DFT results

formula, case, method, remark, result
elementary step cyclo[CH(SiI)CHCHCHCH]_ads → cyclo[CH(Si)CHCHCHCH]_ads + I_ads at the Si-terminated NiSi₂(111) surface, -, rev-vdW-DF2, this method missed its lab check, Ea from the adsorbed reactant 0.16 eV
gas-phase silylation Ru(Me-amd)2(CO)2 + Si2H6 → Ru(Me-amd)(SiH3)(CO)2 + SiH3N(C(CH3)(NCH3))(CH3), "Me-amd: N,N'-dimethylacetamidinate", ωB97M-V//ωB97X-D3(BJ), -, quantum tunnelling correction factor at 100 °C from the Eckart model for the highest transition state 1; quantum tunnelling correction factor at 200 °C from the Eckart model for the highest transition state 1; quantum tunnelling correction factor at 300 °C from the Eckart model for the highest transition state 1; quantum tunnelling correction factor at 400 °C from the Eckart model for the highest transition state 1
heavily doped SiGe (F-43m) with 1.56% substitution of Ge by N ([N] = 3.7×10²⁰ cm⁻³), "chemically ordered alloy, ordered neutral dopants, lattice constants fixed at pristine r2SCAN values, dopant site symmetry 3m, SOC neglected", LAK on r2SCAN geometries, not checked against measurements, net magnetisation per impurity atom 1 Bohr magnetons; N local moment 0.06 Bohr magnetons; magnetic moment on the neighbours of N 0.27 Bohr magnetons
OH-terminated amorphous SiO₂ (4.1 OH nm⁻²), "reaction O-H* + MoCl5 → O-MoCl4* + HCl at a full inhibitor layer of benzotriazole (bound by benzotriazole + OH* → C6H4N3* + H2O; 2.1 per nm²), less one molecule per cell,, 1.45 nm² supercell, gas pressure 10 Pa", transition-state theory on r2SCAN+rVV10, not checked against measurements; one patch of a glass that a learned potential made; the reference layer relaxed to a lower form; the slab has a lower form; with estimated vibrations, Arrhenius activation energy for reaction from the adsorbed state (400 °C) 0.84 eV; log10(A / s⁻¹) for the reaction from the adsorbed state at 400 °C 13.2; log10 of the forward rate constant from the adsorbed state (s⁻¹) at 400 °C 6.9; log10 of the reverse rate constant in s⁻¹ at 400 °C 10.7; Arrhenius activation energy for desorption of the gaseous product at 400 °C 0.20 eV; log10 A (s⁻¹) for desorption of the gaseous product at 400 °C 14.3
a-InGaZnO (In:Ga:Zn = 5:1:6), "O atom (neighbours Zn at 1.97 Å (which has 3 O), In at 2.12 Å (5 O), Zn at 2.14 Å (5 O), Zn at 2.14 Å (4 O); 2.59 Å from the defect) at interstitial H (charge 0; as H on metal; nearest metals Zn at 1.7 Å, Zn at 1.7 Å, In at 3.0 Å, Ga at 3.3 Å and Zn at 3.7 Å)", r2SCAN, a learned potential made the glass; the structure isn't a minimum in HSE06; this form is never the stable one in HSE06, A_iso(¹⁷O) -32.8 MHz; oxygen-17 principal hyperfine parameter A of smallest magnitude -8.5 MHz; principal ¹⁷O HFCC (middle in magnitude) -9.1 MHz; ¹⁷O HFC tensor principal value of greatest magnitude -80.9 MHz
the gas-phase dissociative ionization e⁻ + CaMe2 → CaMe + CH3⁺ + 2 e⁻, -, PBE0-D3(BJ)//ωB97X-D3(BJ), not checked against measurements, "Eth (thermochemical, 0 K) 11.99 eV"
amorphous InGaZnO4 of low density (4.75 g/cm³), "Ga atom (bonded to 4 O at 1.81 to 1.94 Å) (the higher in coupling of 2 such), defect-free, quenched sample 1", LAK on r2SCAN geometries, such values missed their lab check; a learned potential made the glass, gallium-71 quadrupolar coupling C_Q 24.8 MHz
[Al(H₂O)₆]³⁺ + H₃SiO₄⁻ ⇌ [Al(H₃SiO₄)(H₂O)₅]²⁺ + H₂O in water, "ligand, in any protonation state: silicate", PBE0-D3(BJ)/SMD//B3LYP-D4 with no outer waters, the same calculation in ωB97M-V/SMD missed its lab check; the method's mean absolute error on like measurements is 8.8 log units, log₁₀ K_bind (25 °C) 20.4